Calculated properties

## AgCd2InSe4 in I-42m, Ga substituting for In, 1 in 4
r2SCAN meta-GGA results
a-axis length: 6.134 Å
unit-cell edge length c: 11.93 Å
mean distance between the dopant and its 4 nearest neighbours: 2.433 Å
change in average atomic volume: -1.439 %

## tetragonal VPd9Zn2 in #123, neutral vacancy on the zinc sublattice, 48-atom simulation cell
r2SCAN meta-GGA results
density of electronic states g(E) within roughly 0.4 eV on either side of the Fermi level: 0.880 states/eV per atom

## hexagonal Au2Sn3 in #194, (0001) surface plane, 19.7-Å-thick slab
DFT (PBEsol) results
specific surface energy: 0.62 J m⁻²

## hexagonal InGaO3 in P63/mmc, Re substituting for In, 1 in 8
r²SCAN+D3(BJ)-ATM results
remark: doubtful: the moment doesn't fit the electron count, so bands are partly filled on this k-mesh
calculated widest DOS gap near the Fermi level EF: 1.264 eV
calculated E_LUMO − E_HOMO: 0.000 eV
experiment: undoped InGaO3 (β-Ga2O3 type, C2/m): band gap = 3.3 eV (approximate)

## monoclinic VSnPt2Se8 in #12, 2D sheet, number of layers: 1
r²SCAN+rVV10 results
work function φ: 5.91 eV

## Ni5As in C2/m, Zn substituting for As, 1 in 6
r2SCAN meta-GGA results
density of electronic states g(E) within roughly 0.4 eV on either side of the Fermi level: 1.036 states/eV per atom
spin polarization near the Fermi level: -49.39 %
net μ_spin per cell: 11.94 μ_B
highest spin moment of any atom: 0.667 μ_B

## monoclinic PdNiAu2Sn4 in #10, aluminum on the tin site (6-fold site), 1 of 16 replaced
DFT (PBEsol) results
substitution energy: -0.13 eV

## tetragonal Sc2CdSe4 in #141, titanium on the scandium site, 1 of 8 replaced
HSE06 hybrid DFT results
calculated widest DOS gap near the Fermi level EF: 1.380 eV
calculated E_LUMO − E_HOMO: 1.380 eV
highest spin moment of any atom: 0.899 μ_B

## Rb2NiSb2 in Cmcm
PBEsol+U results
electron effective mass m*: 0.27 m0

## orthorhombic VOF2 in #44, 2D sheet, 3-layer
HSE06+D3 results
E_vac − E_VBM: 9.02 eV

## orthorhombic K2PtIBr3 in #38
DFT (PBEsol) results
heat of formation: -1.19 eV atom⁻¹

## Ga4AlAs3Sb2 in R3m
r2SCAN meta-GGA results
heat of formation: -0.34 eV atom⁻¹